DFT results

Within DFT (LDA), a (100) film of MnPd2Ga (about 8 Å thick ({110} on the underlying tetragonal axes), with In for the outermost Ga) is found to have a density of states within about 0.2 eV of the Fermi level of 0.612 states/eV per atom and a largest spin moment on one atom of 3.905 μB.

Within DFT-r2SCAN, Ag substituting for Ru in RuRhNi2Al4 [P4/mmm] (1 in 4) is found to have a density of states within about 0.4 eV of the Fermi level of 0.431 states/eV per atom.